DFT results

Within r2SCAN+D3(BJ), ordered Hg0.2Zn0.8S0.2Te0.8 in R3m (+0.5% uniaxial strain parallel to [1-100]) is found to have a cell volume per atom of 27.5 Å³/atom.